| crystal | symmetry | theory | result |
|---|---|---|---|
| Ca2FeAl2HSi4BO16 | P-1 | r2SCAN+U | separation of the two highest valence bands in the VBM spin channel 0.00 eV; magnitude of the VBM offset between spin channels 1.42 eV |
| Tl3USb3S8 | R-3m | r2SCAN+rVV10 | separation of the two highest valence bands in the VBM spin channel 0.00 eV |
| Ni5Te2O12 | C2 | r2SCAN+U | separation of the two highest valence bands in the VBM spin channel 0.18 eV |
| Na3NiIn2O6 | C2/m | r2SCAN+U | separation of the two highest valence bands in the VBM spin channel 0.51 eV |
| HgFeF6 | P-1 | r2SCAN+U | separation of the two highest valence bands in the VBM spin channel 0.37 eV |
| Tl2ReCl6 | Fm-3m | r2SCAN+rVV10 | separation of the two highest valence bands in the VBM spin channel 0.01 eV |
| Sr2CoPdO5 | Cmc21 | r2SCAN+U | separation of the two highest valence bands in the VBM spin channel 0.00 eV |
| Sr2PbPuO6 | P21/c | r2SCAN meta-GGA | separation of the two highest valence bands in the VBM spin channel 0.00 eV |
| double perovskite Sr2CrTaO6 | - | r2SCAN+U | separation of the two highest valence bands in the VBM spin channel 0.30 eV |
| YScCr2O6 | R3 | r2SCAN+U | separation of the two highest valence bands in the VBM spin channel 0.04 eV |
| CuCdF4 | I4/mcm | r2SCAN meta-GGA | separation of the two highest valence bands in the VBM spin channel 0.00 eV |
| BaCoF5 | P212121 | r2SCAN+U | separation of the two highest valence bands in the VBM spin channel 0.00 eV |
| MnCr2TaO8 | Cmmm | r2SCAN+U | separation of the two highest valence bands in the VBM spin channel 0.20 eV |
| FeV2O6 | P21/c | r2SCAN+U | separation of the two highest valence bands in the VBM spin channel 0.00 eV |